Computed values

formula, system, functional, remark, result
amorphous SiO2 with 4.1 OH per nm², "reaction Ru(tmm)(CO)3 → Ru(tmm)(CO)2* + CO (Ru(tmm)(CO)3 = tricarbonyl(trimethylenemethane)ruthenium) at a full inhibitor layer of phenylphosphonic acid (bound by PhPO3H2 + OH* → PC6H6O3* + H2O; 3.4 per nm²), less one molecule per cell,, 1.45 nm² cell, gas at 10 Pa", transition-state theory on HSE06-D3(BJ)//r²SCAN+rVV10, "not checked against measurements; a higher saddle may lie on the way; an upper limit; assumes that the by-product leaves freely; from a constrained structure, not a true saddle; one patch of a glass that a learned potential made; the constraint may raise the top; the final products' energy is unknown; the slab has a lower form; with estimated vibrations", "log10 of the site-normalised net rate (s⁻¹) at 150 °C, parallel reactions not considered -31.6; log10 of the site-normalised net rate (s⁻¹) at 250 °C, parallel reactions not considered -25.9; log10 of the site-normalised net rate (s⁻¹) at 350 °C, parallel reactions not considered -22.0"
a-Al2O3 (7.2 OH/nm²), "reaction O-H* + MoCl5 → O-MoCl4* + HCl at a full inhibitor layer of trimethoxy(phenyl)silane (bound by SiPh(OMe)3 + H* → SiC8H11O2* + CH4O; 1.8 per nm²), less one molecule per cell,, cell footprint 1.11 nm², gas pressure set to 10 Pa", transition-state theory on rev-vdW-DF2//r²SCAN+rVV10, not checked against measurements; one patch of a glass that a learned potential made; the slab has a lower form; with estimated vibrations, "log10 of the site-normalised net rate (s⁻¹) at 250 °C, parallel reactions not considered 4.1; log10 of the site-normalised net rate (s⁻¹) at 400 °C, parallel reactions not considered 4.0; log10 of the site-normalised net rate (s⁻¹) at 550 °C, parallel reactions not considered 3.6"
clean copper (111) surface, "reaction [C6H6N]* + Ir(MeCp)(chd) → MeCp* + [C6H6N]Ir(chd) (Ir(MeCp)(chd) = (1,3-cyclohexadiene)(methylcyclopentadienyl)iridium) at a full inhibitor layer of aniline (bound by aniline → C6H6N* + ½ H2; 5.4 per nm²), cell footprint 1.48 nm², gas pressure set to 10 Pa", transition-state theory on optB88-vdW//r²SCAN+rVV10, "not checked against measurements; a surface atom is drawn up, over an unknown barrier; an inhibitor lifts off the surface, over an unknown barrier; from a constrained structure, not a true saddle; the final products' energy is unknown; with estimated vibrations", "log10 of the site-normalised net rate (s⁻¹) at 150 °C, parallel reactions not considered -30.2; log10 of the site-normalised net rate (s⁻¹) at 250 °C, parallel reactions not considered -24.5; log10 of the site-normalised net rate (s⁻¹) at 350 °C, parallel reactions not considered -20.7"
clean ruthenium (0001) surface, "reaction HfCp2Me2 → Hf(C5H5)Me2* + C5H5* (HfCp2Me2 = bis(cyclopentadienyl)dimethylhafnium) at a full inhibitor layer of 3-hexyne (bound by hexyne → C6H9* + ½ H2; 3.2 per nm²), cell footprint 1.57 nm², gas pressure set to 10 Pa", transition-state theory on r²SCAN+rVV10, "not checked against measurements; from a constrained structure, not a true saddle; the final products' energy is unknown; with estimated vibrations", "log10 of the site-normalised net rate (s⁻¹) at 150 °C, parallel reactions not considered -42.4; log10 of the site-normalised net rate (s⁻¹) at 250 °C, parallel reactions not considered -35.0; log10 of the site-normalised net rate (s⁻¹) at 350 °C, parallel reactions not considered -29.9"